crystal; space group; theory; in-plane hole effective mass m*h,∥ [m0]; mh* (DOS) [m0]; effective density of states at the valence band edge at 300 K [cm⁻³]; spacing between the uppermost valence band and the next one of like spin [eV]; energy separation between the spin-up and spin-down valence-band maxima [eV]
MnCrI4; C2/m; r²SCAN+U+rVV10; 0.72; 1.2; 3.2e+19; 1.43; 1.09
PbMn5Br12; C2/m; r²SCAN+U+rVV10; 2.3; 4.1; 2.1e+20; 0.01; 0.09